* zinc-blende SiGe, Si-site Nb ($\mathrm{Nb_{Si}}$), an ordered alloy, net spin 1 μB at charge 0 and 2 μB at charge -1: HSE (remark: such values missed their lab check) emission linewidth at 0 K for electron capture by the 0 charge state 0.06 eV, full width at half maximum of the emission band at 0 K for hole capture at charge -1 0.06 eV
* 2H-MoS2 in P63/mmc, Y on Mo's site: DD-RSH-CAM (remark: this method missed its lab check) highest stable defect charge state 0.00 e
* cluster of 5 Rh atoms on Ta(110), unreacted with the surface: r²SCAN+rVV10 (remark: this method missed its lab check) energy of the heaped or upright form less the flat-lying form 3.53 eV
* gas-phase reaction ZnF2 → ZnF + F: ωB97M(2)//PBE0-D3(BJ) bond dissociation enthalpy at 298 K 497.4 kJ mol⁻¹
* reaction SiHF$_{2}$* → SiHF* + F* on Ru/Si-terminated CsCl-type RuSi(110): optB88-vdW//rev-vdW-DF2 (remark: not checked against measurements) ΔE$_{rxn}$ (species adsorbed separately) 0.79 eV
* hydroxylated monoclinic ZrO$_{2}$($\bar{1}$11) surface (4.5 bridging OH/nm²), Hf atom (in Cl3Hf; bonded to 3 Cl, and to 3 O of the surface) of the adsorbed product of the step O-H* + HfCl4 → O-HfCl3* + HCl, coverage 0.75 per nm²: PBEsol ΔSCF on r²SCAN+rVV10 geometries (remark: not checked against measurements; the product may have lower forms; less sure for a transition metal in a compound) shift in Hf 4f7/2 core ionisation energy relative to hafnium attached to 4 Cl in HfCl$_{4}$ gas -2.91 eV
* hydroxylated α-quartz SiO$_{2}$(0001) (9.7 geminal silanols per nm²) with 9.7 OH per nm² exchanged for Cl, reaction OH(surface) + HCl(g) → Cl(surface) + H2O(g), 1.44 nm² cell: rev-vdW-DF2//r²SCAN+rVV10 (remark: not checked against measurements; a rebuilt layer, which a real surface needn't reach) mean differential reaction energy over the range from zero to this coverage 0.53 eV, mean energy change of the reaction on going from 6.3 nm⁻² to this coverage 0.67 eV
* Cu$_{2}$O(100) with 5.6 bridging OH/nm² (model of native copper oxide), reaction C6H11* + H2O → C6H12O + H* at a full inhibitor layer of 3-hexyne (bound by hexyne + H* → C6H11*; 2.8 per nm²), 1.43 nm² cell, gas at 10 Pa: transition-state theory on optB88-vdW//r²SCAN+rVV10 (remark: r2SCAN+rVV10 missed its lab check on layers' densities and losses; a higher saddle may lie on the way; with estimated vibrations) log10 of the first-order rate constant for reaction of the adsorbed species, in s⁻¹, at 250 °C -7.5
* hydroxylated monoclinic HfO$_{2}$(001), with 7.6 bridging OH per nm², etch step *Hf + *OH + HF(g) → *Hf-F + H2O(g) (HF turning OH into H2O), 1.06 nm² cell: r²SCAN+rVV10 ZPVE correction to the activation barrier from the adsorbed state -0.03 eV, zero-point energy correction to the transition-state energy, relative to the separated reactants 0.05 eV, change in zero-point energy on adsorption, before reaction 0.08 eV, zero-point energy correction to the reaction energy, from separated reactants to separated products 0.00 eV
* alpha-gallium nitride, P-N pair ($\mathrm{P_{N}}$–$\mathrm{N_{i}}$), in its lowest form at each charge: HSE (remark: not checked against measurements) change in charged-state formation energy at E$_{F}$ = VBM, q = +1, hydrostatic ΔV/V = -1.5% 342 meV, change in charged-state formation energy at E$_{F}$ = VBM, q = +1, hydrostatic ΔV/V = +1.5% -334 meV, formation enthalpy change of the defect in charge state +1 with -2% equibiaxial strain in the (001) plane, Fermi energy at the valence-band edge 869 meV, formation enthalpy change of the defect in charge state +1 with +2% equibiaxial strain in the (001) plane, Fermi energy at the valence-band edge -785 meV, change in defect formation energy at -1% strain under uniaxial stress along [100] for charge state +1, most favorable orientation, Fermi level at the VBM 121 meV, change in defect formation energy at +1% strain under uniaxial stress along [100] for charge state +1, most favorable orientation, Fermi level at the VBM -174 meV
* Ru atom inserted into amorphous Al$_{2}$SiO$_{5}$, charge +1, mean over cells' lowest sites: r²SCAN (remark: this method missed its lab check; a learned potential made the glass) d$_{min}$(Ru–X), X = any neighbouring atom 2.19 Å
* thermal ALD cycle CoCl$_{2}$ → purge → Si$_{2}$H$_{6}$ → purge for CoSi on the Co/Si-terminated (100) surface of CoSi, doses: 10 Pa for 2 s then 100 Pa for 10 s, with 5 s purges: a mean-field microkinetic model on r²SCAN+rVV10//rev-vdW-DF2 (worse than guessing on published processes) (remark: this model missed its lab check; growth from the precursor alone may be false; some by-products' volatility is assumed; the slab's lower magnetic state isn't used; self-limited growth, off the film's composition) net GPC (Co, 200 °C) 0.26 atoms/nm², net GPC (Si, 200 °C) 0.52 atoms/nm², net GPC (Co, 300 °C) 9.2 atoms/nm², net GPC (Si, 300 °C) 18 atoms/nm²
* pristine NiAl(110), N atom (bonded to H and 2 C, and to Al of the surface) of intact adsorbed HNEtMe, coverage 1.08 per nm²: r²SCAN ΔSCF on r²SCAN+rVV10 geometries (remark: not checked against measurements) core-level N 1s binding-energy shift (relative to N bonded to H and 2 C in gaseous HNEtMe, after adding the adsorbate-free surface's work function) 0.37 eV, initial-state part of the N 1s shift (relative to N bonded to H and 2 C in gaseous HNEtMe, after adding the adsorbate-free surface's work function) 2.97 eV, final-state (screening) part of the N 1s shift (relative to N bonded to H and 2 C in gaseous HNEtMe, after adding the adsorbate-free surface's work function) -2.60 eV
* (0001)-oriented β-Si$_{3}$N$_{4}$ covered by NH$_{2}$ and NH species at respective areal densities of 6.0 and 6.0 per nm², etch step (*N)2(*NH)SnF + H2O(g) → (*N)2SnF(OH)···*NH2 (H2O adding across the Sn-N back bond (to *NH); Sn in place of the reacting Si atom), 1.50 nm² cell: r²SCAN+rVV10 (remark: not checked against measurements) adsorption energy ΔE$_{ads}$ of the unreacted species (more negative = more strongly bound) -0.57 eV, E(product) − E(separated reactants) -0.94 eV
* polar orthorhombic ZrO$_{2}$ (space group 29) with cation-site Y at 6.25% and compensating O vacancies on 1.56% of the O sublattice, (001) film at -1% biaxial strain, one quasi-random Zr30Y2O63 cell, uniform polarization reversal through the tetragonal structure: HSE06 on r²SCAN+rVV10 geometries calculated energy gap (at the transition state) 5.18 eV
* Ru in P63/mmc, free-standing 1.71 nm thick (0001) film, 8 atomic layers, with 7.9 F atoms/nm² adsorbed in an ordered layer on the top face: r²SCAN (remark: not checked against measurements) fluorine adsorption energy ΔE$_{ads}$ per adatom (referenced to ½ F$_{2}$, negative if favorable, without zero-point correction) -3.16 eV
* fluorinated β-Ga2O3(010), with 2.9 terminal F and 8.7 bridging F per nm², band of the antisymmetric Ga-F stretch of F bonded to two Ga (mixed with the skeletal bend at Ga bonded to two F and three O; 4 modes per cell), 1.4 nm² cell: rev-vdW-DF2 average length of the bonds undergoing the stretching vibration 1.870 Å
* diamond cubic Si in Fd-3m, B on Si's site next to Zn on Si's site, charge 0, spin 1/2, about Cs symmetry, nucleus: Si with 3 Si at 2.33 to 2.36 Å and 1 Zn at 2.34 Å, 4.02 Å from the atom with the most spin: HSE (remark: the ground state is unsure; probably depends on the cell's size; rough, as it's sensitive to the k-mesh; the isotropic part lacks core polarization) weakest principal silicon-29 hyperfine coupling 13.0 MHz, ²⁹Si principal hyperfine coupling constant (intermediate in magnitude) 16.2 MHz, ²⁹Si A-tensor eigenvalue of greatest magnitude 19.1 MHz
* the gas-phase dissociation HfEt⁺ (rearranged) → Hf⁺ + C2H5: ωB97M-V//ωB97X-D3(BJ) (remark: not checked against measurements; spin-contaminated; an atom's spin-orbit lowering may be too small) energy of dissociation at 0 K 2.90 eV
* interstitial H near the Si$_{0.75}$Ge$_{0.25}$/Si(001) interface, with the Si$_{0.75}$Ge$_{0.25}$ pseudomorphic, 6.8 Å into the Si from interface 1, bonded to 2 Si at charge +1, bonded to 1 Si at charge -1: HISS (remark: one site in one model; the same calculation in HSE06 missed its lab check) effective Hubbard correlation energy U of the defect at charge 0 -0.27 eV
* a regular Si-Si bond with added S near the interface of SiO2 on Si(001) (model 2), 1.9 Å into the Si from interface 1: HSE (remark: one site in one model; the passivant doesn't stay bonded at the defect; the defect moves or rebonds away from this site) net magnetic moment (spin only) in charge state 0 0.00 Bohr magnetons, nearest-neighbor distance of the S atom, to Si, charge state 0 2.098 Å, IAO atomic charge of S for the defect in charge state 0 -0.36 e
* osmium in P6$_{3}$/mmc, isolated 1.08 nm thick (0001) slab, 5 atomic layers, 300 K, current along [1-100]: PBEsol on rescaled r²SCAN geometries (remark: not checked against measurements) ballistic conductance normalised to width 21.9 G₀/nm, ballistic conductance normalised to cross-sectional area 1.58 ×10¹⁵ S/m², Sharvin conductance per unit area relative to the bulk value 1.39, conductivity ratio σ/σ$_{bulk}$ assuming equal, constant relaxation times 1.08
* clean W(110) surface, reaction Mo(PhEt)2 → C16H19Mo* + H* (by C-H scission; Mo(PhEt)2 = bis(ethylbenzene)molybdenum) at a full inhibitor layer of acetylacetone (enol) (bound by Hacac → C5H7O2* + ½ H2; 2.7 per nm²), less one molecule per cell,, 1.48 nm² cell, gas at 10 Pa: transition-state theory on optB88-vdW//r²SCAN+rVV10 (remark: not checked against measurements; assumes that the H is carried off; with estimated vibrations) log10 of the net rate per site in s⁻¹ at 150 °C, ignoring competing reactions 4.2, log10 of the net rate per site in s⁻¹ at 250 °C, ignoring competing reactions 4.1, log10 of the net rate per site in s⁻¹ at 350 °C, ignoring competing reactions 4.1
* cleavage of CCCC* into CCC* and adsorbed carbon on θ-CuAl$_{2}$(001) terminated by Al: harmonic transition-state theory on r²SCAN+rVV10//rev-vdW-DF2 (remark: the same calculation in rev-vdW-DF2 missed its lab check on barriers; a much lower path may exist) decadic logarithm of the forward rate coefficient in s⁻¹ at 200 °C -2.4, decadic logarithm of the forward rate coefficient in s⁻¹ at 300 °C 0.3, decadic logarithm of the forward rate coefficient in s⁻¹ at 400 °C 2.2
* gaseous bis(acetylacetonato)palladium (Pd(acac)2), O atom (bonded to C and Pd; one of 4 alike), isolated molecule: RPBE ΔSCF on r²SCAN+rVV10 geometries (remark: its lab check passed, but lacked some of these elements) O 1s core ionization energy (vacuum-level reference, calibrated using one measured peak) 537.01 eV, shift in O 1s core ionisation energy relative to oxygen attached to 2 H in H$_{2}$O gas -2.89 eV
* amorphous carbon hydrogenated to 36 at.% H (model composition C$_{96}$H$_{54}$), one H2 molecule, at one cell's bottleneck, in a ring of 26 C atoms, centred 1.43 Å from the nearest atom of the undisturbed glass, closest contact H to H 1.68 Å, at the transition state: r²SCAN+rVV10 (remark: the glass is a bond-switching model) highest harmonic frequency of the guest (host atoms fixed) 4380 cm-1, guest harm. vib. freq. (2nd highest, glass fixed) 900 cm-1, ω$_{harm}$ of the guest (3rd highest mode, fixed host) 610 cm-1, guest harm. vib. freq. (4th highest, glass fixed) 570 cm-1, guest harm. vib. freq. (5th highest, glass fixed) 210 cm-1
* amorphous 1:1:4 indium-gallium-zinc oxide, O atom (bonded to 4 Zn at 1.93 to 2.04 Å), defect-free, quenched sample 4: r²SCAN (remark: such values missed their lab check; a learned potential made the glass; the sign means little, as η is near 1) nuclear quadrupole coupling constant C_Q of ¹⁷O 2.06 MHz, electric field gradient asymmetry parameter 0.91
* the gas-phase dissociative electron attachment e⁻ + Nb(NtBu) → Nb + NtBu⁻: CCSD(T)//ωB97X-D3(BJ) (remark: not checked against measurements; some of this molecule's thresholds have a large triples correction) E$_{th}$ (thermochemical, 0 K) 5.21 eV
* MoO$_{2}$Cl$_{2}$ over a complete fcc-hollow H adlayer on Co(0001), coverage 1.19 per nm², intact: r²SCAN+rVV10 Bader net charge on the adsorbed molecule or its fragments -0.06 e, ΔΦ 0.27 eV, absolute Hirshfeld spin moment of the adsorbate 0.00 Bohr magnetons
* amorphous indium-zinc oxide (2:1 In:Zn), O atom (bonded to 4 In; 3.80 Å from the defect) at interstitial H (charge -1; as a hydroxyl; nearest metals In at 2.5 Å, In at 2.8 Å, In at 2.8 Å, In at 3.1 Å and In at 3.4 Å): r²SCAN (remark: such values missed their lab check; a learned potential made the glass; metals trap two of the electrons, and in HSE06 such forms are almost never as stable as charge +1; includes a lasting rearrangement of the glass) nuclear quadrupole coupling constant C_Q of ¹⁷O 1.94 MHz, electric field gradient asymmetry parameter 0.38
* O$_{2}$ at the S site of a free-standing CdI2-type (1T) HfS$_{2}$ monolayer: r²SCAN+rVV10 + SOC (remark: a shallow level, mostly set by the cell's size; depends on the cell's size; one charge is never the lowest in HSE06 (negative U); such values missed their lab check) (1-/2-) thermodynamic transition level above the valence band edge 0.60 eV, (1-/2-) thermodynamic transition level below the conduction band edge 0.96 eV, CTL (-1/-2) w.r.t. vacuum -6.04 eV
* FeB-type zirconium monosilicide, r2SCAN structure, axes b < c < a: LAK v$_{F}$ (Fermi-surface average) 5.30 ×10⁵ m/s